{"compound": "Cs1 O8 P2 Sb1", "space_group": "R-3", "method": "r²SCAN", "hole effective mass in the ab plane [m_0]": 4.9, "mh* (∥ c) [m_0]": 2.6}
{"compound": "Fe1 O6 Pt1 Sr2", "space_group": "C2/m", "method": "r²SCAN+U", "E_form [eV atom⁻¹]": -2.03}